Calculated properties

We ran r²SCAN on La2Ni4ZnP3 in P-4m2 and found that its single-crystal elastic constant C11 is 224 GPa, its single-crystal elastic constant C12 is 73.2 GPa, its single-crystal elastic constant C13 is 107 GPa, its single-crystal elastic constant C33 is 194 GPa, its single-crystal elastic constant C44 is 82.6 GPa and its single-crystal elastic constant C66 is 47.8 GPa.

When Y3Au4Ga2 in C2/m is calculated with r²SCAN, the single-crystal elastic constant C11 is 141 GPa, the single-crystal elastic constant C12 is 88.6 GPa, the single-crystal elastic constant C13 is 69.6 GPa, the single-crystal elastic constant C22 is 192 GPa, the single-crystal elastic constant C23 is 81.8 GPa and the single-crystal elastic constant C33 is 139 GPa.

When Ti2O2F3 in Cc is calculated with r²SCAN+U, the single-crystal elastic constant C11 is 236 GPa, the single-crystal elastic constant C12 is 68.8 GPa, the single-crystal elastic constant C13 is 51.2 GPa, the single-crystal elastic constant C22 is 167 GPa, the single-crystal elastic constant C23 is 85.0 GPa and the single-crystal elastic constant C33 is 173 GPa.

When PdCu5 in Cmmm is calculated with r²SCAN, the single-crystal elastic constant C44 is 88.4 GPa, the single-crystal elastic constant C55 is 84.2 GPa and the single-crystal elastic constant C66 is 85.5 GPa.